crystal	case	method	remark	m_opt,c of the pristine host under rigid-band hole doping to the same carrier concentration [m_0]	hole optical effective mass perpendicular to c from the rigid bands of the pristine host at equal carrier density [m_0]
InAlP2 (P-4m2) with Cd on 6.25% of the Al sites (6.8×10²⁰ cm⁻³)	ordered alloy, periodic array of neutral dopants, at the undoped r2SCAN lattice, no spin-orbit coupling	LAK on r2SCAN geometries	the same calculation in HSE06 missed its lab check	0.775	0.668